Computed values

At the PET-OMat-S (machine-learned potential) level, La3IrCuNiAl3 (P-62m) shows an elastic constant C44 of 38.08 GPa, a polycrystalline Poisson's ratio ν (Hill average) of 0.339, an aggregate compressional wave velocity VP of 3.915 km s⁻¹, a vt (polycrystal) of 1.934 km s⁻¹ and a Debye temperature (elastic) of 234.0 K.